[rev-vdW-DF2] CH₃O on the (100) surface of rhodium: q_ads (Bader) = -0.41 e, adsorption-induced work function change at a coverage of one adsorbate per 1.16 nm² = -0.36 eV, highest harmonic vibrational frequency of the adsorbate = 2993 1/cm
[r2SCAN+rVV10] pristine Ru(0001) slab, band of the rock of CH3 bonded to N (mixed with the antisymmetric N-C stretch of CH3 bonded to N; the 2nd highest in wavenumber of 4 such; 13 modes per cell) at the reacting site after the step Ta(NMe2)5 → Ta(NMe2)4* + NMe2*, 1.0 nm² supercell (remark: such values missed their lab check in r2SCAN+rVV10; the product may have lower forms): harmonic freq. (intensity-weighted avg.) = 1103 1/cm, harmonic freq. (deuterated, H → D) = 878 1/cm
[binary-encounter-Bethe (BEB) theory on Hartree-Fock orbitals with an ωB97M-V threshold] gaseous InMe2(OCH2CF3), name: dimethyl(2,2,2-trifluoroethoxo)indium (remark: this method missed its lab check): maximum of the total ionization cross section σ_ion(E) for electron collisions = 17.2 Å²
[RPBE] Nb at the Σ5 symmetric tilt grain boundary on the (310) plane with [001] tilt axis in fcc Cu, 0.81 nm² per solute atom (remark: only its sign in r2SCAN was checked against measurements): Rice-Wang strengthening energy per solute atom (positive = strengthening, negative = embrittling), solute left at its as-cleaved site = 1.60 eV
[r2SCAN+rVV10] solid CuCl₂ [C2/m], etch reaction CuCl2(s) + 2 PF3(g) → CuCl2(PF3)2(g): overall reaction energy, normalised to the number of atoms removed = 0.60 eV
[r2SCAN ΔSCF on HSE06 geometries] SiO₂-covered 4H-SiC(11̄00), Si atom (bonded to 4 O at 1.60 to 1.64 Å; 4.8 Å from the defect's centre; 4.0 Å into the amorphous SiO2 from the other interface) at interstitial C (charge 0; 5.7 Å into the amorphous SiO2 from the interface) in a stack (remark: atoms' shifts narrowly missed their lab check; one small model of the interface; the frozen core made Si's shifts 12% too large in test molecules; includes this model's interface dipole): Si 2p core-level shift relative to the mean binding energy inside defect-free 4H-SiC = 2.64 eV
[DFT-PBEsol] SiO₂(101) (α-cristobalite, 4.9 single silanols/nm²), band of the Si-O stretch of OH bonded to Si (one mode per cell) at the reacting site after the step O-SiMe3* + InMe3 → O-InMe2* + SiMe4 (earlier: SiMe3(NMe2) binds at O-H and loses NMe2 as HNMe2), 1.6 nm² supercell (remark: such values missed their lab check in r2SCAN+rVV10; another conformer than in r2SCAN+rVV10; the product may have lower forms): harmonic normal-mode frequency = 905 1/cm
[r2SCAN+rVV10] a-HfO₂ functionalized with OH at 6.7 groups/nm², O atom (bonded to H and Si, and to Hf of the surface; donating an H bond to O) of intact adsorbed SiMe3(OH), θ = 0.84 nm⁻² (remark: one small patch, and a learned potential made the glass): bond length d(O-H) = 1.01 Å, bond length d(O-Si) = 1.68 Å, bond length between adsorbate O and surface Hf = 2.32 Å, d(H···O) of the donated H-bond = 1.68 Å, height along the surface normal, measured from the adsorbate-free slab's topmost heavy atom = -0.9 Å
[DFT-r2SCAN] 4H-SiC (P63mc) with Se on 1.56% of the Si sites (7.6×10²⁰ cm⁻³), periodic array of neutral dopants, site beside 4 C (quasi-cubic), at the undoped r2SCAN lattice, site symmetry 3m, no spin-orbit coupling (remark: not checked against measurements; another form is close in energy, and other methods may prefer it; one dopant per cell can't show mixed charge states): free carriers per dopant in the host bands = 0.00
[PBEsol on r2SCAN geometries] ZrSi₂ [Cmcm, no. 63], Ga substitutional on Si, most favorable crystallographically distinct site, rich conditions limited only by the pure elements or spontaneous vacancies, no other intermetallics or compounds included (remark: not checked against measurements): Ga impurity formation energy in the Zr-rich limit, referenced to bulk Ga = -1.16 eV, Ga impurity formation energy in the Si-rich limit, referenced to bulk Ga = -0.02 eV
[HSE06-D3(BJ)//r2SCAN+rVV10] otherwise hydrogen-covered germanium (001)-(2×1) surface, reaction F* + H* → HF(g) (recombinative desorption) at the two atoms of one dimer (Ge-F and Sn-H), surface cell area 2.56 nm² (remark: r2SCAN+rVV10 missed its lab check on barriers): activation energy = 1.76 eV, reverse reaction barrier relative to the adsorbed product state = 0.75 eV
[r2SCAN+rVV10] free-standing (111) slab of polar orthorhombic (Pca21) HfO₂ with 6 cation layers, polar axis c, 1 OH⁻ on the positive face and 1 H⁺ on the negative face, with 2 Al for Hf and 1 O vacancy per 45 Å² cell, dopants in the outermost cation layer at the positive face (remark: not checked against measurements; includes a lasting rearrangement of the host): mean change on doping in the bond vectors of cation layer 1, counted from the polarization's positive face = 0.92 Å, mean change on doping in the bond vectors of cation layer 2, counted from the polarization's positive face = 0.13 Å, mean change on doping in the bond vectors of cation layer 3, counted from the polarization's positive face = 0.02 Å, mean change on doping in the bond vectors of cation layer 4, counted from the polarization's positive face = 0.01 Å, mean change on doping in the bond vectors of cation layer 5, counted from the polarization's positive face = 0.00 Å, mean change on doping in the bond vectors of cation layer 6, counted from the polarization's positive face = 0.00 Å